First-principles data

HSE06 ΔSCF on r2SCAN geometries gives an In atom (neighbours O at 2.11, 2.15, 2.21 and 2.37 Å; H at 1.73 Å; nearest metal Zn at 3.06 Å; 1.73 Å from the defect) at interstitial H (charge -1; as H on metal; nearest metals In at 1.7 Å, Ga at 2.4 Å, In at 2.6 Å, In at 3.1 Å and In at 3.2 Å) in InGaZnO4 in the amorphous state (remark: not checked against measurements; a learned potential made the glass; usually not the lowest form at this charge; without the cell's charged background, about 0.2 eV higher per unit of positive charge) a core-level In 3d binding-energy shift (relative to its element's mean in the defect-free film) of -0.20 eV.